Computed values

Calculations on the triclinic LaO2 (100) surface (No. 2) (8.8 Å thin film) with HSE06 hybrid DFT (remark: doubtful: it includes the strain energy of another functional's geometry) yield a surface energy of 0.52 J/m².
With HSE06 hybrid DFT, we obtain for the monoclinic Ti6N5 (110) surface (No. 12) (12.8 Å thin film) (remark: doubtful: it includes the strain energy of another functional's geometry) a surface energy of 2.60 J/m².
With DFT-LDA, we obtain for the trigonal Ga2Ni3Mn (10-10) surface (No. 164) (3.5 Å thin film) (remark: doubtful: it includes the strain energy of another functional's geometry) a surface energy of 2.21 J/m².
Calculations on the monoclinic SnCdPb3Te5 (010) surface (No. 8) (9.0 Å thin film) with r²SCAN+SOC (remark: doubtful: it includes the strain energy of another functional's geometry) yield a surface energy of 0.17 J/m².
With PET-MAD-S 1.6 (machine-learned potential), we obtain for the tetragonal VTe4 (100) surface (No. 124) (6.4 Å thin film) a surface energy of 0.04 J/m².
Calculations on the (110) surface of Ti3Te4 (C2/m) (10.7 Å film) with MACE-MPA-0 (machine-learned potential) yield a surface energy of 0.55 J/m².
Calculations on the monoclinic KCNSe (010) surface (No. 14) (11.2 Å thin film) with PET-MAD-S 1.6 (machine-learned potential) yield a surface energy of 0.15 J/m².
Calculations on the cubic AuPdLaCa (110) surface (No. 216) (7.6 Å thin film) with r2SCAN meta-GGA yield a surface energy of 0.82 J/m².
Calculations on the hexagonal dimagnesium silicide (10-10) surface (No. 189) (12.2 Å thin film) with DFT-LDA (remark: doubtful: it includes the strain energy of another functional's geometry) yield a surface energy of 0.97 J/m².
With r2SCAN meta-GGA, we obtain for the orthorhombic HfSi2C3 (100) surface (No. 44) (8.0 Å thin film) a surface energy of 2.09 J/m².
With HISS, we obtain for the (110) surface of Fe3Pt2Ni (P4/mmm) (11.2 Å film) (remark: doubtful: it includes the strain energy of another functional's geometry) a surface energy of 1.76 J/m².
With optB88-vdW, we obtain for the tetragonal Rh3V2Mg (101) surface (No. 123) (10.9 Å thin film) (remark: doubtful: it includes the strain energy of another functional's geometry) a surface energy of 2.11 J/m².
Calculations on the (100) surface of TiMo2Ga2 (P4/mbm) (10.0 Å film) with r2SCAN meta-GGA yield a surface energy of 2.76 J/m².
With HSE06 hybrid DFT, we obtain for the hexagonal InNb4C2Se (11-20) surface (No. 187) (8.1 Å thin film) (remark: doubtful: it includes the strain energy of another functional's geometry) a surface energy of 2.13 J/m².
With r2SCAN meta-GGA, we obtain for the (100) surface of Fr5AuBr4 (I4/mmm) (7.8 Å film) a surface energy of 0.19 J/m².
With r2SCAN meta-GGA, we obtain for the tetragonal InRh3 (100) surface (No. 139) (7.9 Å thin film) a surface energy of 1.97 J/m².
Calculations on the hexagonal Ni4CaBaGe2 (11-20) surface (No. 187) (6.1 Å thin film) with PET-OMat-S (machine-learned potential) yield a surface energy of 1.00 J/m².
Calculations on the orthorhombic SnAg2SSe2 (010) surface (No. 36) (3.6 Å thin film) with DFT (PBEsol) yield a surface energy of 0.27 J/m².
Calculations on the (100) surface of RbNaS (P4/nmm) (11.6 Å film) with r2SCAN meta-GGA yield a surface energy of 0.42 J/m².
Calculations on the tetragonal NbScGe (001) surface (No. 129) (7.4 Å thin film) with AM05 yield a surface energy of 1.25 J/m².
Calculations on the (001) surface of alpha-CsReO4 (I41/amd) (14.7 Å film) with r2SCAN meta-GGA yield a surface energy of 0.15 J/m².
Calculations on the rhombohedral iridium(VI) oxide (11-20) surface (No. 167) (7.2 Å thin film) with MACE-MPA-0 (machine-learned potential) yield a surface energy of 0.40 J/m².
Calculations on the tetragonal Zn4LaMg2 (100) surface (No. 139) (10.4 Å thin film) with optB88-vdW yield a surface energy of 1.32 J/m².
With rev-vdW-DF2, we obtain for the trigonal HgSnS2 (11-20) surface (No. 164) (5.4 Å thin film) a surface energy of 0.53 J/m².